Calculated properties

- a-In–Ga–Zn–O with cation ratio In:Ga:Zn = 2:3:1, O atom (bonded to 2 In, 1 Ga and 1 Zn; 3.09 Å from the defect) at an O vacancy (charge +2; the missing O was bonded to 1 In, 1 Ga and 1 Zn; nearest metals In at 2.8 Å, Zn at 2.9 Å, Ga at 3.1 Å, In at 3.3 Å and Ga at 3.5 Å): r²SCAN (remark: not checked against measurements; a learned potential made the glass; includes a lasting rearrangement of the glass; without the cell's charged background, about 0.2 eV higher per unit of positive charge; with the core hole its sign may differ) initial-state O 1s binding-energy shift (relative to its element's mean in the defect-free film) -0.20 eV, initial-state O 1s binding-energy shift (relative to the same atom without the defect) -0.44 eV
- free pair of neutral sulfur and iodine atoms, unrestricted formalism, lowest electronic state obtained: scalar-relativistic Hartree-Fock (remark: unlike r2SCAN's) net number of unpaired spins (0.45 Å apart) 3
- MoP (P-6m2), free-standing 1.43 nm thick (0001) film, 9 atomic layers, both faces Mo-terminated, 300 K, current along [11-20]: r²SCAN (remark: not checked against measurements) ballistic conductance per width (Fermi level shifted by -0.2 eV) 12.9 G₀/nm, ballistic conductance per width (Fermi level shifted by -0.1 eV) 11.0 G₀/nm, ballistic conductance per width (Fermi level shifted by +0.1 eV) 9.11 G₀/nm, ballistic conductance per width (Fermi level shifted by +0.2 eV) 10.1 G₀/nm
- transformation of Si(OH)2(CH3)(OSiH3) plus HF into SiF(OH)2(CH3) plus SiH3(OH) under aqueous conditions, 1 M undissociated species in pure water, implicit solvent only: r2SCAN-D4/SMD//B3LYP-D4 (remark: checked against only a few measurements; the continuum hydrates HF too weakly) Gibbs energy of reaction at 25 °C -36.9 kJ/mol
- P42/mnm SnO2 containing 8.6×10²⁰ Si atoms/cm³ in place of 3.12% of the Sn atoms, neutral dopants in a periodic supercell, undoped r2SCAN lattice parameters, without SOC: HSE06 on r2SCAN geometries (remark: not checked against measurements) shift of the valence band edge on doping (aligned at the host's cores) 0.128 eV, spectral weight kept by the valence band edge 80 %, share of the valence band edge on Si 0.0 %, shift of the conduction band edge on doping (aligned at the host's cores) -0.036 eV, spectral weight kept by the conduction band edge 100 %, share of the conduction band edge on Si 1.0 %
- gaseous ZnHEt: PBE0-D3(BJ) Zn-H distance (centre to ligand) 1.529 Å, Zn-C distance (centre to ligand) 1.939 Å, intrinsic atomic orbital charge on the central Zn 1.08 e, Bader charge on the central Zn 0.76 e
- monoclinic NbTe2 (C2/m), r2SCAN structure, axes b < c < a: r2SCAN with spin–orbit coupling (remark: without dispersion, so weakly bound layers or chains may lie too far apart) product ρλ of resistivity and mean free path (constant mean free path, from the conductivity's mean over directions) 46.7 ×10⁻¹⁶ Ω m²
- cubic Ir (Fm-3m, cubic), freestanding 0.68-nm-thick (110)-oriented thin film, number of atomic layers: 5, T: 300 K, transport axis: [001]: RPBE on rescaled r2SCAN geometries (remark: not checked against measurements; functionals differ widely on its moments) ballistic conductance per width 12.5 G₀/nm, ballistic conductance per cross-sectional area 1.41 ×10¹⁵ S/m², ratio to the bulk's ballistic conductance per area 0.703, ratio to the bulk's conductivity (at the same constant relaxation time) 0.347, share of the ballistic conductance in the majority spin channel 51 %
- the gas-phase silylation MoH2Cp2 + Si2H6 → MoH(SiH3)Cp2 + SiH4: ωB97M-V//ωB97X-D3(BJ) (remark: not checked against measurements; a lower saddle may exist) activation enthalpy at 298 K (from separated reactants, singlet path) 185.9 kJ/mol
- the reaction Al(C2H5)3Cl* + TaCl4* → Al(C2H5)2Cl* + Ta(C2H5)Cl4* on Al-terminated Al3Ta(110): harmonic transition-state theory on RPBE//rev-vdW-DF2 (remark: the program warned about an electronic state; the surface itself rearranges) log10 of the forward rate constant in s⁻¹ (200 °C, per site at unit coverages) -10.1, log10 of the forward rate constant in s⁻¹ (300 °C, per site at unit coverages) -6.4, log10 of the forward rate constant in s⁻¹ (400 °C, per site at unit coverages) -3.8
- gas-phase reaction RhBr → Rh + Br: CCSD(T)//PBE0-D3(BJ) (remark: not checked against measurements; spin-orbit coupling is treated only roughly; a ground state's spin is unsure; the program warned about an electronic state) bond dissociation enthalpy at 298 K 342.4 kJ/mol
- dissociation of adsorbed SiCl3OCH(CH3)2 into adsorbed SiCl2OCH(CH3)2 and Cl on Si/Ti-terminated C54 TiSi2(131) (a < b < c setting): r2SCAN+rVV10//rev-vdW-DF2 (remark: the same calculation in rev-vdW-DF2 missed its lab check) activation barrier from the adsorbed reactant 0.21 eV, energy of the transition state relative to the gas-phase reactant -1.06 eV
- atomic nitrogen adsorbed as a layer on Al/Ni-terminated NiAl(110), periodic surface cell of 0.94 square nanometres: RPBE//rev-vdW-DF2 (remark: not checked against measurements; the surface itself rearranges; at best metastable in rev-vdW-DF2) mean formation energy per adsorbate (12.8 per nm², against N2(g)) 0.51 eV, mean formation energy per adsorbate (13.8 per nm², against N2(g)) 0.60 eV
- splitting of a free RuCl2(CO)4 molecule into neutral RuCl(CO)4 and Cl fragments: B2GP-PLYP-D3(BJ)//ωB97X-D3(BJ) (remark: not checked against measurements) bond dissociation energy at 0 K 3.06 eV
- AlSb, aluminum vacancies, defects of charge -3 at 1 × 10²⁰ cm⁻³, no scattering by free electrons or holes: r2SCAN + T-matrix and Boltzmann transport (remark: this method missed its lab check on dopants that give free carriers; the defect's scattering is probably a little low; the change in the bonds probably reaches beyond the atoms calculated; a lower structure may have been missed; this charge state may not be the stable one) lattice thermal conductivity at 200 K 24.3 W/(m K), lattice thermal conductivity at 400 K 15.3 W/(m K), lattice thermal conductivity at 600 K 11.5 W/(m K)
- α-cristobalite SiO2(101) surface with 4.9 single silanol groups per nm², F atom (bonded to Ta; F-Ta 1.87 Å; one of 4 alike) of intact adsorbed TaF5, adsorbate coverage of 0.61 per nm²: r2SCAN+rVV10 height above the adsorbate-free surface's top heavy atom 1.9 Å
- gaseous SiFCl3⁻, doublet, anion of: trichlorofluorosilane: ωB97X-D3(BJ) zero-point energy 0.181 eV, lowest harmonic wavenumber 98 cm-1, highest harmonic wavenumber 822 cm-1
- a-TiO2 with an OH site density of 4.1 sites/nm², reaction C2H3O2* + H2 → AcOH + H* at a full inhibitor layer of acetic acid (bound by AcOH + OH* → C2H3O2* + H2O; 4.1 per nm²), 1.46 nm² periodic slab model: HSE06-D3(BJ)//r2SCAN+rVV10 (remark: r2SCAN+rVV10 missed its lab check on layers' densities and losses; a higher saddle may lie on the way; one patch of a glass that a learned potential made) activation barrier (from the adsorbed state) 1.64 eV, transition-state energy (relative to the separated reactants) 1.55 eV
- monoclinic InGaZnO4 (P2/m, monoclinic), N_O-Zn_Ga complex, Ga and Zn ordered in rows, charge +1, spin 1/2, on the O site with 2 Ga and 2 Zn at a mean 1.99 Å, about Cs symmetry, nucleus: In with 5 O at 2.10 to 2.17 Å, 4.1 Å from the atom with the most spin, mean of 2 alike: HSE06 (remark: this charge is never the stable one) quadrupole coupling eQVzz/h of ¹¹⁵In 270 MHz, field-gradient asymmetry η 0.50, net spin on the atom (in its Voronoi cell) 0.001 electrons
- hydroxylated m-HfO2(-111) (2.3 terminal OH nm⁻², 2.3 bridging OH nm⁻²), reaction O-H* + O-HfBr3* → (O)2HfBr2* + HBr (later ligand exchange; following O-H* + HfBr4 → O-HfBr3* + HBr; the grafted Hf is bonded to two O and one OH of the surface), 1.31 nm² simulation cell: ωB97M-V//r2SCAN+rVV10 (remark: not checked against measurements) reaction energy (to the separated products, at the best site found) 2.03 eV
- a-In–Ga–Zn–O with cation ratio In:Ga:Zn = 1:1:4, Zn atom (bonded to 4 O; 2.48 Å from the defect) at interstitial H (charge -1; as a hydroxyl; nearest metals Zn at 2.5 Å, Zn at 2.5 Å, Zn at 2.5 Å, Zn at 2.6 Å and Zn at 3.1 Å): HSE06 on r2SCAN geometries (remark: such values missed their lab check; a learned potential made the glass; metals trap two of the electrons, and in HSE06 such forms are almost never as stable as charge +1) quadrupole coupling C_Q of ⁶⁷Zn -16.7 MHz
- gaseous AlHF, name: fluorohydridoaluminium: ωB97X-D3(BJ) Hirshfeld charge on the Al atom 0.45 e, Hirshfeld charge on the H atom -0.14 e, Hirshfeld charge on the F atom -0.31 e, Hirshfeld spin population on the Al atom 0.81, Hirshfeld spin population on the H atom 0.14, Hirshfeld spin population on the F atom 0.05
- F on O's site in amorphous In-Ga-Zn oxide (In:Ga:Zn = 3:2:1), at an O site originally bonded to Ga at 1.91 Å, In at 2.17 Å, In at 2.21 Å, Zn at 2.24 Å: HISS (remark: a learned potential made the glass; not checked against measurements; one site in one model) reaction energy of filling the O vacancy (negative if favourable) (from ½F2, charge 0 when empty and +1 when filled, Fermi level at the conduction band minimum) -4.96 eV, reaction energy of filling the O vacancy (negative if favourable) (from ½F2, charge +2 when empty and +1 when filled, Fermi level at the conduction band minimum) -4.85 eV
- amorphous Si3N4 with 4.3 NH2 and 4.3 NH per nm², reaction N-H* + Ru(PhEt)(Et-chd) → N-Ru(Et-chd)(PhEt·H)* (Ru(PhEt)(Et-chd) = (1-ethyl-1,4-cyclohexadiene)(ethylbenzene)ruthenium), 1.16 nm² cell, gas at 10 Pa: transition-state theory on r2SCAN+rVV10 (remark: this method missed its lab check on sticking probabilities; a lower path may exist; crowded by its periodic images; its edge-sharing tetrahedra may be unusually reactive; one patch of a glass that a learned potential made; the adsorbed and transition states count from slightly different forms of the surface; the reference surface relaxed to a lower form; the slab has a lower form; with estimated vibrations) log10 of the prefactor of the reaction from the adsorbed state in s⁻¹ (250 °C) 11.6, log10 of the rate constant of the reaction from the adsorbed state in s⁻¹ (250 °C) -6.2